Computed values

Formula; Symmetry; Case; Method; Remark; Result
GaPtGe; F-43m; (110)-oriented surface, film 10.5 angstroms in thickness; optB86b-vdW; doubtful: it includes the strain energy of another functional's geometry; surface formation energy 1.14 J m-2
Bi2HgHf6; P-62m; -; HISS; -; volume 22.5 Å3/atom
WZrGe; Pnma; neutral vacant germanium site, calculated in a cell of 24 atoms; DFT-LDA; -; density of states N(E) averaged over approximately E_F ± 0.4 eV 0.491 states/eV per atom
ZrHfN2; P-6m2; -; mBEEF; -; density of states N(E) averaged over approximately E_F ± 0.4 eV 0.248 states/eV per atom
WLi2F6; P-31m; neutral oxygen interstitial defect, 27-atom cell, chemical potentials of the pure elements; rVV10; doubtful: it includes the strain energy of another functional's geometry; defect formation enthalpy ΔH_f -3.22 eV
LuLiSTe; P3m1; -; DFT-LDA; -; harmonic average of the effective mass of holes over crystal directions 0.325 m0
K3AuSe2; R-3c; neutral Au vacancy, 24-atom cell; hybrid DFT (HSE06); doubtful: two programs disagree under PBEsol; largest on-site spin moment 0.430 Bohr magnetons
Ni2PdB; Cmcm; (001)-oriented surface, film 13.3 angstroms in thickness; PET-OMat-S (machine-learned potential); -; surface formation energy 1.92 J m-2
In4PdLa; P21/m; -; HSE12s; -; density of states N(E) averaged over approximately E_F ± 0.4 eV 0.302 states/eV per atom
Y6Al2N; Fm-3m; neutral Al vacancy, 36-atom cell; DFT (PBEsol); -; density of states N(E) averaged over approximately E_F ± 0.4 eV 0.858 states/eV per atom
Ti6C5; C2/m; -; PET-OMat-S (machine-learned potential); without LO-TO splitting; top zone-centre optical mode 712 cm-1
Ga4Cu3IrSr2; P-4m2; neutral xenon interstitial defect, calculated in a cell of 30 atoms; DFT (r2SCAN); -; density of states N(E) averaged over approximately E_F ± 0.4 eV 0.407 states/eV per atom
Mo3Ta4; P6/mmm; -; hybrid DFT (HSE06); -; density of states N(E) averaged over approximately E_F ± 0.4 eV 0.627 states/eV per atom
CrCoP2; P21/m; (010)-oriented surface, film 9.2 angstroms in thickness; DFT (r2SCAN); doubtful; work function 4.78 eV
Rh4Zr4SbAs3; P-43m; -; DFT-LDA; -; theoretical bandgap energy 1.17 eV
Ir4MnV3; Cmmm; silver-on-iridium substitution (site 2 of 2), on 1 of 16 sublattice sites; PET-OMat-S (machine-learned potential); -; substitution energy E_sub 2.01 eV